With r2SCAN ΔSCF on r2SCAN+rVV10 geometries, we obtain for a C atom (in C5H7O2; bonded to O and 2 C; one of 2 alike) of reacted acetylacetone (enol) (split into C5H7O2 (on Mg) and H (on O)) on clean MgO(100) (surface concentration Γ = 0.71 nm⁻²) (remark: not checked against measurements; other products may be lower; less sure, as electrons probably drifted into a level that the hole pulls down) a C 1s core-electron binding energy shift (ΔCEBE) relative to C attached to O and 2 C in gas-phase 2,4-pentanedione, with bond lengths to heavy atoms of 1.31, 1.38 and 1.49 Å of -1.72 eV and a final-state (screening) part of the C 1s shift (relative to C bonded to O and 2 C in gaseous Hacac, 1.31, 1.38 and 1.49 Å from its heavy neighbours) of -0.94 eV.
Calculations on the reaction Ti(N(CH3)2)2Cl* + Al(CH3)2Cl2* → Ti(N(CH3)2)2(CH3)Cl* + Al(CH3)Cl2* on Al-terminated Al3Ti(110) with r2SCAN+rVV10//rev-vdW-DF2 (remark: the same calculation in rev-vdW-DF2 missed its lab check; only an estimate, as no saddle converged) yield a reaction barrier referenced to the separately adsorbed reactants of 1.32 eV.